| Formula | Case | Functional | Remark | Result |
|---|---|---|---|---|
| gas-phase reaction Ti(NEt2)(OMe)3 → Ti(NHEt)(OMe)3 + C2H4 | - | ωB97M(2)//PBE0-D3(BJ) | not checked against measurements | single-step enthalpy barrier at 298 K 277.0 kJ mol⁻¹ |
| gas-phase reaction AlH2(NMe2) → AlH3 + MeN=CH2 | - | ωB97M-V//PBE0-D3(BJ) | not checked against measurements; the saddle lies below the separated products | single-step enthalpy barrier at 298 K 160.7 kJ mol⁻¹; GTS − G_reactants at 298 K and 1 bar, single step 159 kJ mol⁻¹; GTS − G_reactants at 500 K and 1 bar, single step 158 kJ mol⁻¹; GTS − G_reactants at 700 K and 1 bar, single step 157 kJ mol⁻¹ |
| gas-phase protolysis Ir(EtCp)(cod) + HCl → Ir(cod)Cl + EtCpH | EtCpH: 1-ethylcyclopentadiene, cod: 1,5-cyclooctadiene | PW6B95-D3(BJ)//ωB97X-D3(BJ) | the same calculation in ωB97M-V missed its lab check on activation energies; the saddle lies below the separated products | enthalpy of the singlet transition state relative to the separated reactants at 298 K 89.4 kJ mol⁻¹ |
| gas-phase reaction of MoCl5 with CH3CH(CH3)OH to form Mo(CH3CH(CH3)O)Cl4 by proton transfer and HCl elimination | - | PW6B95-D3(BJ)//ωB97X-D3(BJ) | the same calculation in ωB97M-V missed its lab check on activation energies | doublet TS enthalpy relative to isolated reactants (T = 298 K) -6.3 kJ mol⁻¹ |
| gas-phase reaction Te(OMe)2 + NH3 → Te(NH2)(OMe) + MeOH | - | ωB97M-V//PBE0-D3(BJ) | not checked against measurements; the barrier from the reactants' complex may be much higher | single-step enthalpy barrier at 298 K from separated reactants 72.5 kJ mol⁻¹; one-step Gibbs free energy barrier at 298 K and 1 bar relative to the separated reactants 120 kJ mol⁻¹; one-step Gibbs free energy barrier at 500 K and 1 bar relative to the separated reactants 152 kJ mol⁻¹; one-step Gibbs free energy barrier at 700 K and 1 bar relative to the separated reactants 182 kJ mol⁻¹ |
| gas-phase reaction SeH(OEt) → SeH(OH) + C2H4 | - | ωB97M(2)//PBE0-D3(BJ) | not checked against measurements | single-step enthalpy barrier at 298 K 247.8 kJ mol⁻¹ |
| the gas-phase reaction HCl + Si(OCH3)(OSiH3)3 → Si(OH)(OSiH3)3 + CH3Cl | second reactant: a molecular model of a methoxy group; surface modeled: silica | r2SCAN-D4//ωB97X-D3(BJ) | not checked against measurements | enthalpy of the singlet transition state relative to the separated reactants at 298 K 201.1 kJ mol⁻¹ |
| the gas-phase reaction Al(N(CH3)2)2(CH3O) → AlH(N(CH3)2)2 + HCHO | - | r2SCAN+rVV10//PBE0-D3(BJ) | the same calculation in ωB97M-V missed its lab check on main-group barriers; the saddle lies below the separated products | single-step activation enthalpy at 298 K 198.8 kJ mol⁻¹ |
| the gas-phase protolysis MoO2Br2 + HCOOH → MoO2(HCOO)Br + HBr | - | r2SCAN-D4//ωB97X-D3(BJ) | the same calculation in ωB97M-V missed its lab check on activation energies | enthalpy of the singlet transition state relative to the separated reactants at 298 K 28.9 kJ mol⁻¹ |
| gas-phase reaction Rh(MeCp)(cod) + H2 → RhH(cod) + MeCpH | cod: 1,5-cyclooctadiene | PBE0-D3(BJ) | not checked against measurements; the saddle lies below the separated products; oxidative addition wasn't searched | single-step enthalpy barrier at 298 K from separated reactants 140.3 kJ mol⁻¹; entropy of activation at 298 K and 1 bar (elementary step, from separated reactants) -113 J/(mol K) |
| gas-phase reaction SnMe(NMe2)3 + HF → SnMeF(NMe2)2 + HNMe2 | - | r2SCAN-D4//PBE0-D3(BJ) | not checked against measurements; the reactants first form a complex; the barrier from the reactants' complex may be much higher | single-step enthalpy barrier at 298 K from separated reactants -71.7 kJ mol⁻¹ |
| gas-phase reaction AlMe2(O2CH) → AlHMe2 + CO2 | - | CCSD(T)//PBE0-D3(BJ) | not checked against measurements | single-step enthalpy barrier at 298 K 190.8 kJ mol⁻¹ |
| the gas-phase reaction GaCl2(NHMe) → GaHCl2 + HN=CH2 | - | r2SCAN-D4//PBE0-D3(BJ) | not checked against measurements | single-step enthalpy barrier at 298 K 169.5 kJ mol⁻¹ |
| gas-phase reaction Al(CH2CHCH2)(CH3)2 → Al(CH3) + CH3CH2CHCH2 | - | RPBE//PBE0-D3(BJ) | the same calculation in ωB97M-V missed its lab check on main-group barriers | single-step activation enthalpy at 298 K 231.5 kJ mol⁻¹ |
| the gas-phase reaction HfCl4 + cyclo[OSiH2OSiH2OSiH2] → Hf(OSiH2OSiH2OSiH2Cl)Cl3 | second reactant: a molecular model of a siloxane ring of three Si; surface modeled: silica | r2SCAN-D4//ωB97X-D3(BJ) | not checked against measurements | enthalpy of the singlet transition state relative to the separated reactants at 298 K 44.4 kJ mol⁻¹ |
| the gas-phase reaction HfCl4 + cyclo[OSiH2OSiH2OSiH2OSiH2] → Hf(OSiH2OSiH2OSiH2OSiH2Cl)Cl3 | second reactant: a molecular model of a siloxane ring of four Si; surface modeled: silica | r2SCAN-D4//ωB97X-D3(BJ) | not checked against measurements; another of the model's groups binds in the highest saddle, which may lie too low | enthalpy of the singlet transition state relative to the separated reactants at 298 K 35.7 kJ mol⁻¹ |